Simulation summary

crystal  symmetry  system  method  result
diamond (C)  -  V_C–Ge_C complex, defect charge +1, spin quantum number 1/2, local symmetry approx. C2h  DD-PBE0 on HSE06 geometries  sum of C atomic spin populations 1.01 electrons; sum of Ge atomic spin populations -0.01 electrons
4H-SiC  P63mc  S on C's site next to a vacancy of C, 4H polytype, charge +1, spin 1/2, on the hexagonal site of C and the quasi-cubic site of C, about Cs symmetry  r²SCAN on HSE06 geometries  sum of C atomic spin populations 0.36 electrons; sum of S atomic spin populations 0.00 electrons; sum of Si atomic spin populations 0.64 electrons